Calculations on the reaction SiI* → I* + Si* on Si-terminated CoSi$_2$(111) with rev-vdW-DF2 (remark: this method missed its lab check) yield an activation energy from the adsorbed reactant of 0.43 eV.

Calculations on NH$_3$_ad → NH$_2$_ad + H_ad on TiSi$_2$(021) (C49 phase, Si termination, axes b > c > a) with optB88-vdW//rev-vdW-DF2 (remark: the same calculation in rev-vdW-DF2 missed its lab check) yield an activation energy from the adsorbed reactant of 0.64 eV and an E$_{TS}$ relative to the gas-phase reactant of -0.11 eV.

With rev-vdW-DF2, we obtain for the elementary step Ti(C$_2$H$_5$)Cl$_3$* + * → Ti(C$_2$H$_4$)Cl$_3$* + H* on Al$_3$Ti(110) with Al termination (remark: this method missed its lab check; the program warned about an electronic state; further bonds break past the saddle) an activation energy from the adsorbed reactant of 0.91 eV.

With r²SCAN+rVV10//rev-vdW-DF2, we obtain for the splitting of adsorbed Al(N(CH$_3$)$_2$)(C$_2$H$_5$) into surface-bound Al(N(CH$_3$)$_2$) and C$_2$H$_5$ fragments on the aluminum-terminated (110) face of Al$_3$Ta (remark: the same calculation in rev-vdW-DF2 missed its lab check; the saddle has no imaginary mode on a rigid slab) an activation energy from the adsorbed reactant of 1.10 eV.

With optB88-vdW//rev-vdW-DF2, we obtain for CH$_3$CH$_2$CH$_2$* → CH$_3$CHCH$_2$* + H* on Rh(211) (remark: the same calculation in rev-vdW-DF2 missed its lab check) an activation energy from the adsorbed reactant of 0.17 eV.

With rev-vdW-DF2, we obtain for CO* → C* + O* on Ni/Si-terminated NiSi(111) (remark: this method missed its lab check) an activation energy from the adsorbed reactant of 0.95 eV and an E$_{TS}$ relative to the gas-phase reactant of -0.06 eV.

With rev-vdW-DF2, we obtain for the reaction CH3CHC* → CH2CHC* + H* on Mo(321) (remark: this method missed its lab check) an activation energy from the adsorbed reactant of 0.18 eV.

Calculations on the reaction MoH2Cp2* → MoH2(cyclo[CCHCHCHCH])(Cp)* + H* on Si-terminated Mo3Si(110) with optB88-vdW//rev-vdW-DF2 (remark: the same calculation in rev-vdW-DF2 missed its lab check) yield an activation energy from the adsorbed reactant of 0.30 eV and an E$_{TS}$ relative to the gas-phase reactant of -1.15 eV.

Calculations on CO$_2$* → CO* + O* on Ru(10$\bar{1}$1) with r²SCAN+rVV10//rev-vdW-DF2 (remark: the same calculation in rev-vdW-DF2 missed its lab check) yield an activation energy from the adsorbed reactant of 0.35 eV and an E$_{TS}$ relative to the gas-phase reactant of -0.79 eV.

Calculations on the reaction MoH2(Cp)* → MoH(Cp)* + H* on Si-terminated hexagonal MoSi2(10-11) with optB88-vdW//rev-vdW-DF2 (remark: the same calculation in rev-vdW-DF2 missed its lab check) yield an activation energy from the adsorbed reactant of 0.23 eV.

With r²SCAN+rVV10//rev-vdW-DF2, we obtain for the reaction SiHCl* → SiH* + Cl* on Si-terminated ZrSi2(021) (axes c < a < b) (remark: the same calculation in rev-vdW-DF2 missed its lab check) an activation energy from the adsorbed reactant of 0.47 eV.

With r²SCAN+rVV10//rev-vdW-DF2, we obtain for CH$_2$CHCH$_2$* → CH$_2$CCH$_2$* + H* on Ir(111) (remark: the same calculation in rev-vdW-DF2 missed its lab check) an activation energy from the adsorbed reactant of 0.35 eV.

Calculations on the transfer of one H atom from SiH$_3$N(C(CH$_3$)(NCH(CH$_3$)$_2$))(CH(CH$_3$)$_2$)* to the Si-terminated NiSi$_2$(111) surface, leaving SiH$_2$N(C(CH$_3$)(NCH(CH$_3$)$_2$))(CH(CH$_3$)$_2$)* with r²SCAN+rVV10//rev-vdW-DF2 (remark: the same calculation in rev-vdW-DF2 missed its lab check) yield an activation energy from the adsorbed reactant of 0.66 eV and an E$_{TS}$ relative to the gas-phase reactant of -0.02 eV.

With optB88-vdW//rev-vdW-DF2, we obtain for the reaction Cu(cod)* → Cu* + cod* on Al-terminated θ-CuAl2(001) (cod: 1,5-cyclooctadiene) (remark: the same calculation in rev-vdW-DF2 missed its lab check; the saddle has no imaginary mode on a rigid slab; the surface itself rearranges) an activation energy from the adsorbed reactant of 0.53 eV.

With rev-vdW-DF2, we obtain for the reaction CH* → C* + H* on Al-terminated γ-TiAl(110) (remark: this method missed its lab check) an activation energy from the adsorbed reactant of 1.17 eV.

With rev-vdW-DF2, we obtain for the reaction Al(Me-amd)(CH3)* → Al(Me-amd)* + CH3* on Al/Co-terminated CoAl(110) (Me-amd: N,N'-dimethylacetamidinate) (remark: this method missed its lab check) an activation energy from the adsorbed reactant of 0.17 eV.

Calculations on the reaction AlH(CH3)2* → Al(CH3)2* + H* on Al/Sc-terminated Al3Sc(111) with rev-vdW-DF2 (remark: this method missed its lab check) yield an activation energy from the adsorbed reactant of 0.00 eV and an E$_{TS}$ relative to the gas-phase reactant of -1.62 eV.

With optB88-vdW//rev-vdW-DF2, we obtain for AlHCl$_2$* → AlHCl* + Cl* on Co(0001) (remark: the same calculation in rev-vdW-DF2 missed its lab check; a bond is so stretched that an adsorbate may be little more than its pieces; the path may not begin at the reactant's pose; the top lies below the separated reactants or products) an activation energy from the adsorbed reactant of -0.01 eV.

Calculations on the bond-breaking step that turns adsorbed AlCl2F into adsorbed AlCl2 plus fluorine adatom on Al/Ir-terminated IrAl(110) with optB88-vdW//rev-vdW-DF2 (remark: the same calculation in rev-vdW-DF2 missed its lab check; the saddle is mainly another motion than the bond's breaking) yield an activation energy from the adsorbed reactant of 1.11 eV and an E$_{TS}$ relative to the gas-phase reactant of -1.12 eV.

With rev-vdW-DF2, we obtain for bond cleavage in Mo(NH$_2$)F* yielding Mo(NH)F* and H* on the Mo/N-terminated (001) facet of β-phase Mo$_2$N (remark: this method missed its lab check; the program warned about an electronic state) an activation energy from the adsorbed reactant of 1.07 eV.

With RPBE//rev-vdW-DF2, we obtain for SiF(CH$_3$)$_2$* → Si(CH$_3$)$_2$* + F* on W(110) an activation energy from the adsorbed reactant of 0.44 eV.